Simulation summary

1. one HCl molecule on free-standing monolayer h-BN with a 13-atom hole (the three rings about one B) whose 9 rim atoms each carry one H, at the transition state for passing through: r2SCAN+rVV10 intramolecular Cl–H distance 1.287 angstrom, pore dilation (average lateral displacement of the closest sheet atoms away from the guest species) 0.01 angstrom, largest sheet-atom displacement 0.34 angstrom, sheet distortion energy ΔE_dist 0.03 eV, net spin magnetic moment μ_s 0.00 Bohr magnetons